First-principles data

## GaSc6Zn5 (Cmmm, orthorhombic)
r²SCAN results
remark: metallic, and in good metals electrons carry most of the heat
B/G: 1.63
longitudinal wave speed c_L: 5.51 km s⁻¹
S-wave velocity V_S: 3.20 km s⁻¹
average sound velocity: 3.55 km s⁻¹
Θ_D: 399 K
κ_min: 0.95 W/(m·K)

## Ba8Cu8O19 (P1, triclinic)
r²SCAN results
average QTAIM charge of Ba: 1.58 e
average QTAIM charge of Cu: 1.17 e
average QTAIM charge of O: -1.15 e

## Pt3CuSn (C2/c)
r²SCAN results
optical absorption per unit volume of a small spherical particle in water between 400 and 700 nm: 20 μm²/μm³
optical absorption per unit volume of a small spherical particle in water between 700 and 1350 nm: 5.4 μm²/μm³

## Pd4Cu4Au (I4/mmm)
r²SCAN results
⟨ε_2^inter⟩ (800–2500 nm): 27

## La6P3S2Sb (C2/m, monoclinic)
r2SCAN+rVV10 results
heat of formation: -2.00 eV/atom

## Al3Hf2Rh (R-3m, rhombohedral)
r²SCAN results
aluminum electric field gradient (V_zz): -1.38 ×10²¹ V/m²
aluminum electric field gradient (EFG) asymmetry parameter: 0.27
absolute value of eQV_zz/h at the aluminum nucleus: 4.88 MHz
highest Al NQR frequency: 1.44 MHz

## Cs3La2S6Sm (C2/m, monoclinic)
r2SCAN+rVV10 results
heat of formation: -2.18 eV/atom

## AgIr3Y4 (P4/mmm, tetragonal)
r²SCAN results
second-order elastic constant C11: 176 GPa
second-order elastic constant C12: 86.2 GPa
second-order elastic constant C13: 101 GPa
second-order elastic constant C33: 146 GPa
second-order elastic constant C44: 46.8 GPa
second-order elastic constant C66: 17.0 GPa